Zn4IrY (space group F-43m, no. 216) was studied in r²SCAN + SOC, where its r2SCAN gap with SOC equals 0.87 eV.
SnCaS2 (space group P21/m, no. 11) was studied in r²SCAN + SOC, where its r2SCAN gap with SOC equals 0.61 eV.
Within r²SCAN + SOC, Zn2RbCs3Cl8 (space group P-3m1, no. 164) is found to have a r2SCAN gap with SOC of 5.30 eV.
InGaF4 (space group C2/c) was studied in r²SCAN + SOC, where its r2SCAN gap with SOC equals 2.93 eV.
Within r²SCAN + SOC, RbSe3S (space group P-1, no. 2) is found to have a r2SCAN gap with SOC of 0.12 eV.
Within r²SCAN + SOC, HgNa2F4 (space group I41/amd, no. 141) is found to have a r2SCAN gap with SOC of 2.68 eV.
Within r²SCAN + SOC, KAuS (space group Cmcm) is found to have a r2SCAN gap with SOC of 2.26 eV.
TiSi2O6 (space group Pbca, no. 61) was studied in r²SCAN + SOC, where its r2SCAN gap with SOC equals 4.65 eV.